DFT results

| formula | symmetry | case | method | remark | result |
|---|---|---|---|---|---|
| Zr5TaZn4 | P4/mmm | neutral Ta-on-Zn antisite (next to 6 Zn and 8 Zr), 40-atom cell, from the pure elements | DFT (r2SCAN) | - | defect formation energy 1.0 eV |
| Sr<sub>2</sub>Bi<sub>3</sub> (001) surface | Pnna, no. 52 | 9.9 Å film | PET-MAD-S 1.6 (machine-learned potential) | doubtful: the cells may differ in a second way, such as a distortion that only some of them made, so their differences needn't come from the stated change | surface energy 0.7 J/m2 |
| SrAu2Ga2Sn | P-3m1 | - | hybrid DFT (HSE06) | - | theoretical band gap 0.0 eV |
| BaSrSbCl | R3m | - | DFT (LDA) | doubtful | mean electron mass 0.42 m_e |
| Cs<sub>2</sub>VF<sub>4</sub> | I4/mmm, no. 139 | - | vdW-DF-C09 | not the ground state | theoretical band gap 0.6 eV |
| MgSc2Ni | P4/mmm | (110) surface, 6.8 Å film | DFT (PBEsol) | - | density of states within about 0.2 eV of the Fermi level 0.949 states/eV per atom |
| trigonal I6IrLi2 | P-31m | - | SCAN+rVV10 | - | volume 31 Å³/atom |
| HgSbTeI (010) surface | Cm, no. 8 | 6.4 Å film | DFT (r2SCAN) | - | electron affinity 4.2 eV |
| K<sub>2</sub>SrCdBi<sub>2</sub> | P-4m2, no. 115 | - | PET-OMAD-S (machine-learned potential) | - | volume 37 Å³/atom |
| In<sub>3</sub>Ga<sub>3</sub>SeTe<sub>5</sub> | Cm, no. 8 | - | rVV10 | - | energy of formation -0.3 eV/atom |
| Nb5WCN5 | Cm | neutral Nb vacancy (site 1 of 5), 36-atom cell, from the pure elements | r2SCAN+SOC | doubtful: it includes the strain energy of another functional's geometry | defect formation energy 2.8 eV |
| Mg3Y3Au2Al | P-62m | neutral Mg interstitial, 27-atom cell | DFT (PBEsol) | - | density of states within about 0.4 eV of the Fermi level 0.549 states/eV per atom |